First-principles data

formula, symmetry, system, method, remark, result
Ni-Co-Cu compound Ni5Co2Cu4, Cm, -, hybrid DFT (HSE06), doubtful: it includes the strain energy of another functional's geometry, formation energy per atom 0.04 eV atom⁻¹
cuprous hexafluoroantimonate, P-31c, "Cd_{Cu} defect, 1 of 6 replaced", DFT (r2SCAN), doubtful: two programs disagree under PBEsol, unit-cell parameter a 5.193 Å
zirconium monogermanide, Cmcm, "(010) face, 5.0 Å slab", HSEsol+SOC, -, DOS within ~0.2 eV of E_F 0.371 states/eV per atom
hafnium molybdenum nitride HfMo2N3, P6322, "(10-10) face, 4.3 Å slab", rMS-RPBEl, doubtful: it includes the strain energy of another functional's geometry, surface energy 2.42 J/m²
Co-Ni-Cu compound Co2Ni3Cu2, Cm, -, hybrid DFT (HSE06), -, calculated E_g 0.00 eV
AlIn2GaSe2S2, Cm, -, DFT (LDA), doubtful: it includes the strain energy of another functional's geometry, formation energy per atom -0.59 eV atom⁻¹
magnesium copper arsenide MgCuAs, P63mc, "(10-10) face, 14.2 Å slab", DFT (r2SCAN), doubtful, work function Φ 4.51 eV
calcium ruthenium hydride Ca2RuH6, Fm-3m, "Li_{Ca} defect, 1 of 8 replaced", DFT (LDA), -, calculated width of the largest electronic gap close to E_F 2.313 eV; calculated energy gap between occupied and unoccupied states 0.000 eV
Ta-Rh-Pd compound Ta5Rh4Pd, P4/mmm, "(101) face, 11.2 Å slab", MACE-MPA-0 (machine-learned potential), -, surface energy 2.44 J/m²
tetragonal perovskite monostrontium ruthenate, I4/mcm, "Al_{Ru} defect, 12.5% Al substitution", DFT (PBEsol), -, DOS within ~0.4 eV of E_F 0.496 states/eV per atom; spin polarisation near the Fermi level -4.17 %; total magnetic moment per cell 11.9 μ_B; maximum spin magnetic moment on a single atom 1.264 μ_B
lanthanum nitride LaN2, Fm-3m, "(110) face, 4.1 Å slab", r²SCAN+SOC, -, DOS within ~0.2 eV of E_F 0.738 states/eV per atom
Sc-Mn-Zn-Cd compound Sc2Mn3Zn2Cd2, Fmm2, -, HISS, -, DOS within ~0.4 eV of E_F 0.397 states/eV per atom
Ca4GeS5, I4, "(100) face, 8.9 Å slab", DFT (PBEsol), -, surface energy 0.59 J/m²
wurtzite manganese(II) selenide, -, "(10-10) face, 3.6 Å slab", DFT (PBEsol), not the ground state, conduction band minimum below the vacuum level 4.03 eV
Mo3VSe3Te5, P3m1, "Ga_{Mo} defect (site 2 of 3), 1 of 9 replaced", rVV10, -, DOS within ~0.4 eV of E_F 0.368 states/eV per atom; spin polarisation near the Fermi level -7.85 %; total magnetic moment per cell 2.707 μ_B; maximum spin magnetic moment on a single atom 0.924 μ_B
Pb5SnSe4S2, P2/m, -, PET-OMat-S (machine-learned potential), -, formation energy per atom -0.53 eV atom⁻¹
CaPdIn6, P4/mmm, -, DFT (r2SCAN), -, volume 25.4 Å³/atom
Ba-Au-Sn compound BaAuSn3, I4mm, "(100) face, 7.5 Å slab", HSE12+SOC, doubtful: it includes the strain energy of another functional's geometry, surface energy 0.53 J/m²
titanium(IV) sulfide, I41/amd, "Re_{Ti} defect, 1 of 8 replaced", AM05, doubtful, total magnetic moment per cell 0.199 μ_B; maximum spin magnetic moment on a single atom 0.119 μ_B
rhombohedral antimony tritelluride, R-3m, "Cu_{Sb} defect, 12.5% Cu substitution", r²SCAN+rVV10, -, unit-cell parameter a 4.211 Å; c-axis length 30.75 Å; mean distance between the dopant and its 6 nearest neighbours 3.119 Å; relative change in mean atomic volume -4.032 %
Ir-Co compound IrCo, Pnma, -, r²SCAN+rVV10, -, net spin moment 1.04 μB per atom
ordered Ta0.5Nb0.5Ge2, C2/m, "V_{Ge}⁰ defect (next to 5 Ge, 3 Nb and 2 Ta), 48-atom supercell, elemental reference states", DFT (PBEsol), -, formation energy 2.96 eV
Sc6Ru5Sn, Immm, "(001) surface, 6.8 Å film", DFT (r2SCAN), -, calculated E_g 0.00 eV
Cs3MoO3F3, R3, "W_{Mo} defect, 1 of 4 replaced", DFT (LDA), doubtful: it includes the strain energy of another functional's geometry, ΔE_sub -0.60 eV
Pb4Sn4Se5STe2, Fmm2, -, PET-OMat-S (machine-learned potential), -, volume 30.0 Å³/atom
strontium orthovanadate, R-3m, "In_{Sr} defect (10-fold site), 8.33% In substitution", DFT (r2SCAN), -, total magnetic moment per cell 1 μ_B; maximum spin magnetic moment on a single atom 0.274 μ_B
Ba2InO3F, P4/nmm, "(100) surface, 4.2 Å film", DFT (PBEsol), -, conduction band minimum below the vacuum level 2.66 eV
molybdenum vanadium oxide Mo2VO6, P42/mnm, "(001) face, 4.2 Å slab", BEEF-vdW, -, conduction band minimum below the vacuum level 4.86 eV
Ba-Mg-In compound Ba6Mg2In, Fmmm, "V_{Ba}⁰ defect (next to 9 Ba, 2 In and 2 Mg), cell size N_atoms = 27", DFT (LDA), -, DOS within ~0.4 eV of E_F 0.962 states/eV per atom
scandium titanium tin nitride Sc2Ti2Sn2N, I4/mmm, -, DFT (LDA), doubtful: it includes the strain energy of another functional's geometry, formation energy per atom -1.13 eV atom⁻¹
Ga6AlBN4As4, P1, -, DFT (PBEsol), doubtful: it relaxed to a cell whose proportions differ from the given one's by over 8%, mixing energy relative to Ga3BN2As2 and Ga3AlN2As2 in the Cm structure 5.661 meV/atom
zinc indium vanadium oxide ZnIn2VO6, P1, "Vac_{In}⁰ defect (site 1 of 2), 30-atom supercell, elemental reference states", DFT (PBEsol), -, formation energy 1.30 eV